Simulation summary

crystal  symmetry  case  method  AMSET input high-frequency relative permittivity
Ag2CdGeS4  P-42m  temperature: 900, bands: hse06, carriers: holes, doping: 19  perturbation theory (r2SCAN)  6.5
GaO  Pbca  temperature: 300, bands: hse06, carriers: electrons, doping: 19  perturbation theory (r2SCAN)  4.2
Cu3CsS2  P-3m1, no. 164  temperature: 900, bands: hse06, carriers: holes, doping: 19  perturbation theory (r2SCAN)  4.8
HfRu2Si  Fm-3m, no. 225  temperature: 900, bands: hse06, carriers: holes, doping: 19  perturbation theory (r2SCAN)  26.5
Zr2RbN3  P-3m1, no. 164  temperature: 300, bands: hse06, carriers: electrons, doping: 19  perturbation theory (r2SCAN)  7.1
ordered Mg0.5Cd0.5Sb  P2_1/c, no. 14  temperature: 600, bands: hse06, carriers: electrons, doping: 19  perturbation theory (r2SCAN)  15.5
CaLa2C6  P21/c  temperature: 900, bands: hse06, carriers: electrons, doping: 19  perturbation theory (r2SCAN)  8.0
Ga2Te5  Cmc2_1, no. 36  temperature: 600, bands: hse06, carriers: holes, doping: 19  perturbation theory (r2SCAN)  13.0
TaAuCu2Te4  P-42m, no. 111  temperature: 900, bands: hse06, carriers: electrons, doping: 19  perturbation theory (r2SCAN)  9.2
Cu2CdSiTe2Se2  Fmm2  -  perturbation theory (r2SCAN)  9.8
HgLi2GeTe4  I-42m, no. 121  temperature: 600, bands: hse06, carriers: electrons, doping: 19  perturbation theory (r2SCAN)  8.5
Ir2PtCs2Te6  P-31m, no. 162  temperature: 300, bands: hse06, carriers: holes, doping: 19  perturbation theory (r2SCAN)  10.8
AlGaIn2SiTe4  P-3m1, no. 164  -  perturbation theory (r2SCAN)  8.5
CaTl2Se2  R-3m, no. 166  temperature: 600, bands: hse06, carriers: electrons, doping: 19  perturbation theory (r2SCAN)  7.5
ordered Ga0.5Al0.5Te  R3m, no. 160  temperature: 600, bands: hse06, carriers: holes, doping: 19  perturbation theory (r2SCAN)  7.8
Bi8Pb2AuRh9Zr6Hf4  P-4, no. 81  temperature: 900, bands: hse06, carriers: electrons, doping: 19  perturbation theory (r2SCAN)  18.6
Sn3As3P  I213  temperature: 900, bands: hse06, carriers: holes, doping: 19  perturbation theory (r2SCAN)  14.6
Au2SbAsTe2  P2_1, no. 4  -  perturbation theory (r2SCAN)  20.2
TlAu2InTe4  I222  temperature: 600, bands: hse06, carriers: holes, doping: 19  perturbation theory (r2SCAN)  10.7
Al2GaInSb4  I-4, no. 82  temperature: 900, bands: hse06, carriers: electrons, doping: 19  perturbation theory (r2SCAN)  12.1
CoTaSi  F-43m, no. 216  temperature: 600, bands: hse06, carriers: holes, doping: 19  perturbation theory (r2SCAN)  18.0
Ag3Sn2Ge3P6  I-43m  temperature: 900, bands: hse06, carriers: electrons, doping: 19  perturbation theory (r2SCAN)  20.7
AlGaAuCuTe4  I-4, no. 82  temperature: 600, bands: hse06, carriers: holes, doping: 19  perturbation theory (r2SCAN)  11.2
MoIn6O12  R-3, no. 148  temperature: 900, bands: hse06, carriers: electrons, doping: 19  perturbation theory (r2SCAN)  5.2